Calculated properties

tetragonal La₂Rh₂In (space group P4/mbm) (cell and coordinates from the r²SCAN meta-GGA) was studied in r²SCAN + Boltzmann transport with a constant mean free path (remark: not checked against measurements), where its Δρ⊥/ρ0 (orbital, averaged over three axes, Bλ = 100 T·nm) equals 3.0 %, its Δρ⊥/ρ0 (orbital, averaged over three axes, Bλ = 1000 T·nm) equals 78 %, its three-axis-averaged longitudinal orbital magnetoresistance at Bλ = 100 T·nm equals 1.1 % and its three-axis-averaged longitudinal orbital magnetoresistance at Bλ = 1000 T·nm equals 17 %.
Ni5Ga3Sn2 (space group Cmcm) (r2SCAN structure, axes a < c < b) was studied in PBEsol + Boltzmann transport with a constant mean free path (remark: not checked against measurements), where its Δρ⊥/ρ0 (orbital, averaged over three axes, Bλ = 100 T·nm) equals 3.1 %, its Δρ⊥/ρ0 (orbital, averaged over three axes, Bλ = 1000 T·nm) equals 60 %, its three-axis-averaged longitudinal orbital magnetoresistance at Bλ = 100 T·nm equals 1.8 % and its three-axis-averaged longitudinal orbital magnetoresistance at Bλ = 1000 T·nm equals 23 %.
CsCl-type MgRh (space group Pm-3m) (r2SCAN structure) was studied in PBEsol + Boltzmann transport with a constant mean free path (remark: not checked against measurements), where its Δρ⊥/ρ0 (orbital, averaged over three axes, Bλ = 100 T·nm) equals 0.37 %, its Δρ⊥/ρ0 (orbital, averaged over three axes, Bλ = 1000 T·nm) equals 18 %, its three-axis-averaged longitudinal orbital magnetoresistance at Bλ = 100 T·nm equals 0.061 % and its three-axis-averaged longitudinal orbital magnetoresistance at Bλ = 1000 T·nm equals 2.0 %.
Within r²SCAN + Boltzmann transport with a constant mean free path, V2AlC MAX phase (space group P63/mmc) (r2SCAN structure) (remark: not checked against measurements) is found to have a Δρ⊥/ρ0 (orbital, averaged over three axes, Bλ = 100 T·nm) of 0.84 %, a Δρ⊥/ρ0 (orbital, averaged over three axes, Bλ = 1000 T·nm) of 26 %, a three-axis-averaged longitudinal orbital magnetoresistance at Bλ = 100 T·nm of 0.41 % and a three-axis-averaged longitudinal orbital magnetoresistance at Bλ = 1000 T·nm of 11 %.
Within HSE06 + Boltzmann transport with a constant mean free path, hexagonal HfRhSn (space group P6̄2m) (cell and coordinates from the r²SCAN meta-GGA) (remark: not checked against measurements) is found to have a Δρ⊥/ρ0 (orbital, averaged over three axes, Bλ = 100 T·nm) of 1.3 %, a Δρ⊥/ρ0 (orbital, averaged over three axes, Bλ = 1000 T·nm) of 65 %, a three-axis-averaged longitudinal orbital magnetoresistance at Bλ = 100 T·nm of 0.83 % and a three-axis-averaged longitudinal orbital magnetoresistance at Bλ = 1000 T·nm of 35 %.
Within r²SCAN + spin-orbit coupling + Boltzmann transport with a constant mean free path, orthorhombic Y₃Zn₁₁ (space group Immm) (r²SCAN geometry, a < b < c setting) (remark: not checked against measurements) is found to have a Δρ⊥/ρ0 (orbital, averaged over three axes, Bλ = 100 T·nm) of 3.6 %, a Δρ⊥/ρ0 (orbital, averaged over three axes, Bλ = 1000 T·nm) of 82 %, a three-axis-averaged longitudinal orbital magnetoresistance at Bλ = 100 T·nm of 1.5 % and a three-axis-averaged longitudinal orbital magnetoresistance at Bλ = 1000 T·nm of 27 %.
LaPtIn (space group P-62m) (r2SCAN structure) was studied in r²SCAN + spin-orbit coupling + Boltzmann transport with a constant mean free path (remark: not checked against measurements), where its Δρ⊥/ρ0 (orbital, averaged over three axes, Bλ = 100 T·nm) equals 2.0 %, its Δρ⊥/ρ0 (orbital, averaged over three axes, Bλ = 1000 T·nm) equals 61 %, its three-axis-averaged longitudinal orbital magnetoresistance at Bλ = 100 T·nm equals 1.0 % and its three-axis-averaged longitudinal orbital magnetoresistance at Bλ = 1000 T·nm equals 21 %.
Hf2Pd2In (space group P4/mbm) (r2SCAN structure) was studied in r²SCAN + spin-orbit coupling + Boltzmann transport with a constant mean free path (remark: not checked against measurements), where its Δρ⊥/ρ0 (orbital, averaged over three axes, Bλ = 100 T·nm) equals 2.1 %, its Δρ⊥/ρ0 (orbital, averaged over three axes, Bλ = 1000 T·nm) equals 55 %, its three-axis-averaged longitudinal orbital magnetoresistance at Bλ = 100 T·nm equals 1.3 % and its three-axis-averaged longitudinal orbital magnetoresistance at Bλ = 1000 T·nm equals 22 %.
Within HSE06 + Boltzmann transport with a constant mean free path, hexagonal CaHg₃ (space group P6₃/mmc) (cell and coordinates from the r²SCAN meta-GGA) (remark: not checked against measurements) is found to have a Δρ⊥/ρ0 (orbital, averaged over three axes, Bλ = 100 T·nm) of 4.7 %, a Δρ⊥/ρ0 (orbital, averaged over three axes, Bλ = 1000 T·nm) of 80 %, a three-axis-averaged longitudinal orbital magnetoresistance at Bλ = 100 T·nm of 2.6 % and a three-axis-averaged longitudinal orbital magnetoresistance at Bλ = 1000 T·nm of 38 %.
rhombohedral Ca₃Cu₂Al₇ (space group R3̄m) (cell and coordinates from the r²SCAN meta-GGA) was studied in LAK + Boltzmann transport with a constant mean free path (remark: not checked against measurements), where its Δρ⊥/ρ0 (orbital, averaged over three axes, Bλ = 100 T·nm) equals 2.4 %, its Δρ⊥/ρ0 (orbital, averaged over three axes, Bλ = 1000 T·nm) equals 55 %, its three-axis-averaged longitudinal orbital magnetoresistance at Bλ = 100 T·nm equals 1.0 % and its three-axis-averaged longitudinal orbital magnetoresistance at Bλ = 1000 T·nm equals 18 %.
tetragonal Hf₂Ag (space group I4/mmm) (cell and coordinates from the r²SCAN meta-GGA) was studied in r²SCAN + spin-orbit coupling + Boltzmann transport with a constant mean free path (remark: not checked against measurements), where its Δρ⊥/ρ0 (orbital, averaged over three axes, Bλ = 100 T·nm) equals 0.53 %, its Δρ⊥/ρ0 (orbital, averaged over three axes, Bλ = 1000 T·nm) equals 22 %, its three-axis-averaged longitudinal orbital magnetoresistance at Bλ = 100 T·nm equals 0.49 % and its three-axis-averaged longitudinal orbital magnetoresistance at Bλ = 1000 T·nm equals 15 %.
Within HSE06 + Boltzmann transport with a constant mean free path, YRh3B2 (space group P6/mmm) (r2SCAN structure) (remark: not checked against measurements) is found to have a Δρ⊥/ρ0 (orbital, averaged over three axes, Bλ = 100 T·nm) of 1.4 %, a Δρ⊥/ρ0 (orbital, averaged over three axes, Bλ = 1000 T·nm) of 45 %, a three-axis-averaged longitudinal orbital magnetoresistance at Bλ = 100 T·nm of 0.69 % and a three-axis-averaged longitudinal orbital magnetoresistance at Bλ = 1000 T·nm of 14 %.
hexagonal Pt₂Sn₃ (space group P6₃/mmc) (cell and coordinates from the r²SCAN meta-GGA) was studied in r²SCAN + spin-orbit coupling + Boltzmann transport with a constant mean free path (remark: not checked against measurements), where its Δρ⊥/ρ0 (orbital, averaged over three axes, Bλ = 100 T·nm) equals 1.9 %, its Δρ⊥/ρ0 (orbital, averaged over three axes, Bλ = 1000 T·nm) equals 65 %, its three-axis-averaged longitudinal orbital magnetoresistance at Bλ = 100 T·nm equals 0.51 % and its three-axis-averaged longitudinal orbital magnetoresistance at Bλ = 1000 T·nm equals 9.2 %.
Within r²SCAN + spin-orbit coupling + Boltzmann transport with a constant mean free path, hexagonal LaNi₄B (space group P6/mmm) (cell and coordinates from the r²SCAN meta-GGA) (remark: not checked against measurements) is found to have a Δρ⊥/ρ0 (orbital, averaged over three axes, Bλ = 100 T·nm) of 2.1 %, a Δρ⊥/ρ0 (orbital, averaged over three axes, Bλ = 1000 T·nm) of 52 %, a three-axis-averaged longitudinal orbital magnetoresistance at Bλ = 100 T·nm of 1.2 % and a three-axis-averaged longitudinal orbital magnetoresistance at Bλ = 1000 T·nm of 30 %.
orthorhombic YNiAl₄ (space group Cmcm) (r2SCAN-relaxed structure, a < c < b) was studied in HSE06 + Boltzmann transport with a constant mean free path (remark: not checked against measurements), where its Δρ⊥/ρ0 (orbital, averaged over three axes, Bλ = 100 T·nm) equals 2.0 %, its Δρ⊥/ρ0 (orbital, averaged over three axes, Bλ = 1000 T·nm) equals 48 %, its three-axis-averaged longitudinal orbital magnetoresistance at Bλ = 100 T·nm equals 1.2 % and its three-axis-averaged longitudinal orbital magnetoresistance at Bλ = 1000 T·nm equals 21 %.
orthorhombic La₃Os (space group Pnma) (r2SCAN-relaxed structure, c < a < b) was studied in PBEsol + Boltzmann transport with a constant mean free path (remark: not checked against measurements), where its Δρ⊥/ρ0 (orbital, averaged over three axes, Bλ = 100 T·nm) equals 7.1 %, its Δρ⊥/ρ0 (orbital, averaged over three axes, Bλ = 1000 T·nm) equals 120 %, its three-axis-averaged longitudinal orbital magnetoresistance at Bλ = 100 T·nm equals 3.6 % and its three-axis-averaged longitudinal orbital magnetoresistance at Bλ = 1000 T·nm equals 39 %.
YNiGe (space group Pnma) (r2SCAN structure, axes b < a < c) was studied in HSE06 + Boltzmann transport with a constant mean free path (remark: not checked against measurements), where its Δρ⊥/ρ0 (orbital, averaged over three axes, Bλ = 100 T·nm) equals 2.0 %, its Δρ⊥/ρ0 (orbital, averaged over three axes, Bλ = 1000 T·nm) equals 43 %, its three-axis-averaged longitudinal orbital magnetoresistance at Bλ = 100 T·nm equals 1.2 % and its three-axis-averaged longitudinal orbital magnetoresistance at Bλ = 1000 T·nm equals 22 %.
Within r²SCAN + spin-orbit coupling + Boltzmann transport with a constant mean free path, Mg3Hg (space group P63/mmc) (r2SCAN structure) (remark: not checked against measurements) is found to have a Δρ⊥/ρ0 (orbital, averaged over three axes, Bλ = 100 T·nm) of 2.1 %, a Δρ⊥/ρ0 (orbital, averaged over three axes, Bλ = 1000 T·nm) of 56 %, a three-axis-averaged longitudinal orbital magnetoresistance at Bλ = 100 T·nm of 0.47 % and a three-axis-averaged longitudinal orbital magnetoresistance at Bλ = 1000 T·nm of 9.3 %.
Within HSE06 + Boltzmann transport with a constant mean free path, Cu₂Cd Laves phase (space group P6₃/mmc) (cell and coordinates from the r²SCAN meta-GGA) (remark: not checked against measurements) is found to have a Δρ⊥/ρ0 (orbital, averaged over three axes, Bλ = 100 T·nm) of 5.0 %, a Δρ⊥/ρ0 (orbital, averaged over three axes, Bλ = 1000 T·nm) of 80 %, a three-axis-averaged longitudinal orbital magnetoresistance at Bλ = 100 T·nm of 2.8 % and a three-axis-averaged longitudinal orbital magnetoresistance at Bλ = 1000 T·nm of 36 %.
hexagonal Ba₅Ga₅Sn (space group P6̄m2) (cell and coordinates from the r²SCAN meta-GGA) was studied in r²SCAN + spin-orbit coupling + Boltzmann transport with a constant mean free path (remark: not checked against measurements), where its Δρ⊥/ρ0 (orbital, averaged over three axes, Bλ = 100 T·nm) equals 1.3 %, its Δρ⊥/ρ0 (orbital, averaged over three axes, Bλ = 1000 T·nm) equals 42 %, its three-axis-averaged longitudinal orbital magnetoresistance at Bλ = 100 T·nm equals 0.49 % and its three-axis-averaged longitudinal orbital magnetoresistance at Bλ = 1000 T·nm equals 9.8 %.
Within HSE06 + Boltzmann transport with a constant mean free path, LuAgSn (space group P63mc) (r2SCAN structure) (remark: not checked against measurements) is found to have a Δρ⊥/ρ0 (orbital, averaged over three axes, Bλ = 100 T·nm) of 1.0 %, a Δρ⊥/ρ0 (orbital, averaged over three axes, Bλ = 1000 T·nm) of 71 %, a three-axis-averaged longitudinal orbital magnetoresistance at Bλ = 100 T·nm of 0.15 % and a three-axis-averaged longitudinal orbital magnetoresistance at Bλ = 1000 T·nm of 5.1 %.
YCo2Si2 (space group I4/mmm) (r2SCAN structure) was studied in PBEsol + Boltzmann transport with a constant mean free path (remark: not checked against measurements), where its Δρ⊥/ρ0 (orbital, averaged over three axes, Bλ = 100 T·nm) equals 0.60 %, its Δρ⊥/ρ0 (orbital, averaged over three axes, Bλ = 1000 T·nm) equals 20 %, its three-axis-averaged longitudinal orbital magnetoresistance at Bλ = 100 T·nm equals 0.23 % and its three-axis-averaged longitudinal orbital magnetoresistance at Bλ = 1000 T·nm equals 11 %.
orthorhombic Sr₂Pd₂Al (space group Fdd2) (r2SCAN-relaxed structure, c < a < b) was studied in LAK + Boltzmann transport with a constant mean free path (remark: not checked against measurements), where its Δρ⊥/ρ0 (orbital, averaged over three axes, Bλ = 100 T·nm) equals 2.8 %, its Δρ⊥/ρ0 (orbital, averaged over three axes, Bλ = 1000 T·nm) equals 73 %, its three-axis-averaged longitudinal orbital magnetoresistance at Bλ = 100 T·nm equals 0.96 % and its three-axis-averaged longitudinal orbital magnetoresistance at Bλ = 1000 T·nm equals 16 %.
hexagonal Zr₅AgIn₃ (space group P6₃/mcm) (cell and coordinates from the r²SCAN meta-GGA) was studied in HSE06 + Boltzmann transport with a constant mean free path (remark: not checked against measurements), where its Δρ⊥/ρ0 (orbital, averaged over three axes, Bλ = 100 T·nm) equals 5.2 %, its Δρ⊥/ρ0 (orbital, averaged over three axes, Bλ = 1000 T·nm) equals 120 %, its three-axis-averaged longitudinal orbital magnetoresistance at Bλ = 100 T·nm equals 3.4 % and its three-axis-averaged longitudinal orbital magnetoresistance at Bλ = 1000 T·nm equals 45 %.